DFT results

r2SCAN gives an O atom (of a hydroxyl; neighbours Ga at 1.87 Å (which has 4 O), Ga at 1.90 Å (4 O); H at 1.000 Å; 1.0 Å from the defect) at interstitial H (charge +1; as a hydroxyl; nearest metals Ga at 2.5 Å, Ga at 2.5 Å, Zn at 2.6 Å, In at 2.9 Å and In at 3.2 Å) in a-InGaZnO₄ at a low density of 4.75 g/cm³ (remark: not checked against measurements; a learned potential made the glass; the structure isn't a minimum in HSE06; without the cell's charged background, about 0.2 eV higher per unit of positive charge; with the core hole its sign may differ) a ΔE_B(O 1s, initial state) with respect to the pristine-film O average of 1.24 eV and an O 1s binding energy shift in the initial-state approximation, relative to the same atom without the defect of 1.07 eV.